compound & symmetry & case & functional & workfunction [eV] \\
\hline
HfTa5W6 & Immm & (001) surface, 13.7 Å film & HSE06 hybrid DFT & 4.99 \\